{"compound": "Co3Ni2Si10", "space_group": "Immm", "system": "+2.4% uniaxial strain along [100], other dimensions held", "method": "GGA-PBE", "avg. NN distance r_NN [Å]": 2.315, "minimum first-shell distance around Ni [Å]": 2.352, "first-shell Ni bond distance (max.) [Å]": 2.388}
{"compound": "IrAgCu2", "space_group": "Pmm2", "system": "on the lattice of CoAgCu2", "method": "GGA-PBEsol", "avg. NN distance r_NN [Å]": 2.560, "⟨d_NN⟩ (Ir site, 12-fold coordination) [Å]": 2.601}
{"compound": "ZrNb2N3", "space_group": "P-3m1", "system": "on the lattice of TiNb2N3", "method": "GGA-PBE", "avg. NN distance r_NN [Å]": 2.172, "⟨d_NN⟩ (Zr site, 6-fold coordination) [Å]": 2.210}
{"compound": "Ga2SeS", "space_group": "R3m", "method": "PBE+D3(BJ)", "avg. NN distance r_NN [Å]": 2.409, "lattice constant a [Å]": 3.681, "⟨d_NN⟩ (Ga site, 4-fold coordination) [Å]": 2.419}
{"compound": "sinoite (Si2N2O)", "system": "biaxially strained by -2.4% in the (001) plane, cell otherwise fixed", "method": "GGA-PBEsol", "avg. NN distance r_NN [Å]": 1.662, "minimum first-shell distance around O [Å]": 1.625, "first-shell O bond distance (max.) [Å]": 1.625}
{"compound": "Zn5Se3Te2", "space_group": "Imm2", "system": "uniaxial [001] strain of +2%, laterally clamped", "method": "r²SCAN", "avg. NN distance r_NN [Å]": 2.504, "minimum first-shell distance around Zn [Å]": 2.468, "first-shell Zn bond distance (max.) [Å]": 2.653}
{"compound": "LaFe4Sb12", "space_group": "Im-3", "system": "biaxially strained by +2.25% in the (111) plane, cell otherwise fixed", "method": "GGA-PBEsol", "avg. NN distance r_NN [Å]": 2.599, "minimum first-shell distance around Fe [Å]": 2.544, "first-shell Fe bond distance (max.) [Å]": 2.561}
{"compound": "SnNb2Se6", "system": "2D sheet", "method": "GGA-PBEsol", "avg. NN distance r_NN [Å]": 2.621, "distance between the outermost atomic planes [Å]": 4.046, "lattice constant a [Å]": 3.313, "b lattice parameter [Å]": 20.79, "mean first-shell distance at the Se site [Å]": 2.863}
{"compound": "AuSbPCl", "space_group": "P3m1", "system": "in the unit cell of AuSbAsCl", "method": "PBE+D3(BJ)", "avg. NN distance r_NN [Å]": 2.484, "⟨d_NN⟩ (P site, 4-fold coordination) [Å]": 2.476}
{"compound": "AlGaB2N4", "space_group": "Amm2", "system": "uniaxial [001] strain of +2%, laterally clamped", "method": "GGA-PBEsol", "avg. NN distance r_NN [Å]": 1.703, "minimum first-shell distance around Al [Å]": 1.867, "first-shell Al bond distance (max.) [Å]": 1.868}
{"compound": "RuPd2Co3Si3", "space_group": "Amm2", "system": "+2.25% [001]/[100] shear strain", "method": "GGA-PBEsol", "avg. NN distance r_NN [Å]": 2.307, "minimum first-shell distance around Ru [Å]": 2.381, "first-shell Ru bond distance (max.) [Å]": 3.049}
{"compound": "Ba2PbGeF12", "space_group": "C2/m", "system": "-4.5% uniaxial strain along [010], other dimensions held", "method": "GGA-PBEsol", "avg. NN distance r_NN [Å]": 2.029, "minimum first-shell distance around Ge [Å]": 1.805, "first-shell Ge bond distance (max.) [Å]": 1.820}
{"compound": "Mg6ZnO7", "space_group": "R-3m", "system": "-2.25% biaxial strain in the (10-10) plane, other dimensions held", "method": "GGA-PBEsol", "avg. NN distance r_NN [Å]": 2.066, "minimum first-shell distance around Mg [Å]": 2.054, "first-shell Mg bond distance (max.) [Å]": 2.094}
{"compound": "ZnSnN2", "space_group": "P-6m2", "system": "on the lattice of ZnGeN2", "method": "PBE+D3(BJ)", "avg. NN distance r_NN [Å]": 1.879, "⟨d_NN⟩ (Sn site, 3-fold coordination) [Å]": 1.879}
{"compound": "GaAlN2", "space_group": "P3m1", "system": "+1% biaxial strain in the (0001) plane, other dimensions held", "method": "GGA-PBEsol", "avg. NN distance r_NN [Å]": 1.920, "minimum first-shell distance around Al [Å]": 1.906, "first-shell Al bond distance (max.) [Å]": 1.921}
{"compound": "PdP2", "space_group": "C2/c", "system": "in the unit cell of NiP2", "method": "GGA-PBEsol", "avg. NN distance r_NN [Å]": 2.147, "⟨d_NN⟩ (Pd site, 4-fold coordination) [Å]": 2.212}
{"compound": "In3GaTeSe3", "space_group": "P3m1", "system": "-3.6% uniaxial strain along [1-100], other dimensions held", "method": "PBE+D3(BJ)", "avg. NN distance r_NN [Å]": 2.623, "minimum first-shell distance around In [Å]": 2.609, "first-shell In bond distance (max.) [Å]": 2.793}
{"compound": "WMo3Se2Te6", "space_group": "Pm", "system": "biaxially strained by +1% in the (001) plane, cell otherwise fixed", "method": "rev-vdW-DF2", "avg. NN distance r_NN [Å]": 2.646, "minimum first-shell distance around Se [Å]": 2.548, "first-shell Se bond distance (max.) [Å]": 2.571}
{"compound": "CuNi4FeS8", "space_group": "F-43m", "system": "+2% uniaxial strain along [111], other dimensions held", "method": "GGA-PBEsol", "avg. NN distance r_NN [Å]": 2.196, "minimum first-shell distance around Ni [Å]": 2.252, "first-shell Ni bond distance (max.) [Å]": 2.288}
{"compound": "Ti5CN4", "space_group": "R-3m", "system": "in the unit cell of Zr5CN4", "method": "GGA-PBE", "avg. NN distance r_NN [Å]": 2.284, "⟨d_NN⟩ (Ti site, 6-fold coordination) [Å]": 2.311}
{"compound": "Zn6S5Se", "space_group": "P3m1", "system": "-3% biaxial strain in the (0001) plane, other dimensions held", "method": "GGA-PBEsol", "avg. NN distance r_NN [Å]": 2.282, "minimum first-shell distance around Se [Å]": 2.349, "first-shell Se bond distance (max.) [Å]": 2.393}
{"compound": "GaAlP2", "space_group": "Pmn21", "system": "+3% biaxial strain in the (001) plane, other dimensions held", "method": "GGA-PBEsol", "avg. NN distance r_NN [Å]": 2.406, "minimum first-shell distance around Al [Å]": 2.410, "first-shell Al bond distance (max.) [Å]": 2.415}
{"compound": "SiGe", "space_group": "Ama2", "system": "+1.5% [001]/[010] shear strain", "method": "GGA-PBE", "avg. NN distance r_NN [Å]": 2.402, "minimum first-shell distance around Si [Å]": 2.376, "first-shell Si bond distance (max.) [Å]": 2.463}
{"compound": "MnCrGa2", "space_group": "Fm-3m", "system": "+2.25% [110]/[001] shear strain", "method": "LDA", "avg. NN distance r_NN [Å]": 2.500, "minimum first-shell distance around Cr [Å]": 2.503, "first-shell Cr bond distance (max.) [Å]": 2.552}